## AlVO4 (Cmcm)
PBEsol+U results
hole mass (harmonic mean over directions): 1.843 m_e